Q: What does r2SCAN meta-GGA give for Pd3Au2Bi2 (space group C2/m)?
A: The plasma frequency is 5.13 eV, the rms Fermi velocity is 7.80 ×10⁵ m/s, the resistivity times mean free path is 15.3 ×10⁻¹⁶ Ω m², the lowest plasma frequency is 3.99 eV, the highest plasma frequency is 5.67 eV and the resistivity times mean free path along best axis is 12.9 ×10⁻¹⁶ Ω m².

Measurements on CdIn2S4 (Fd-3m) find an electron mass of 0.18 m_e.
Q: What does r2SCAN meta-GGA give for CdIn2S4 (space group Fd-3m)?
A: The electron effective mass is 0.15 m_e.